Crystal; Space group; Method; Result
SrPd2Al; R-3m; r²SCAN; "unscreened plasma energy of free electrons 5.75 eV; least unscreened plasma energy over polarisations 2.95 eV; lowest plasmon 6.73 eV; plasmonic quality −ε1/ε2 at 633 nm 1.1; sunlight absorbed by an opaque piece 34 %; daylight through a 10 nm film 53 %"
Mg2RhSi; P63/mmc; r²SCAN; "states at the Fermi level per eV per atom of its element (Rh 4d) 0.23; states at the Fermi level per eV per atom of its element (Si 3p) 0.31"
KBe4SbO7; P63mc; r²SCAN; mean electron mass 0.63 m_e
monoclinic RbTa₂Se₄; C2/m; r2SCAN+rVV10; "electrons per atom (filled shells, Rb 4p) 6.0; band centre from the Fermi level (filled shells, Rb 4p) -12.01 eV; electrons per atom (filled shells, Ta 5d) 3.9; electrons per atom (filled shells, Se 4p) 4.6; band centre from the Fermi level (filled shells, Se 4p) -3.41 eV"
K2Cu2US4; C2/m; r2SCAN shifted to the HSE06 gap; "calculated onset above band gap 0.41 eV; onset of direct absorption at 10 per μm 2.60 eV; direct absorption at 589 nm 0.00 per μm; efficiency of an ideal solar cell 0.5 μm thick by direct absorption 11.2 %"
monoclinic NbPd₂Te₃; P2₁/m; HSE; calculated band gap 0.00 eV
orthorhombic PtF₄; P2₁2₁2₁; r²SCAN; "electron density of states mass 8.4 m_e; effective density of conduction states at 300 K 6.1e+20 per cm³; distance to the next conduction band 0.00 eV; hole mass 9.5 m_e; hole density of states mass 11 m_e; effective density of valence states at 300 K 8.5e+20 per cm³"
monoclinic CdNbO₃F; P2₁/m; r2SCAN with spin–orbit coupling; r2SCAN gap with the coupling 4.20 eV